Compound & Symmetry & System & Method & Computed E$_{gap}$ [eV] & measured \\
\hline
pyrite-type nickel disulphide & Pa-3, no. 205 & r2SCAN-optimized structure & CAM-B3LYP & 5.14 & band gap = 0.27 eV (vaesite, 300 K, approximate value) \\
γ-CsPbI3 & Pnma & - & HSE06, corrected for spin-orbit coupling & 1.16 & - \\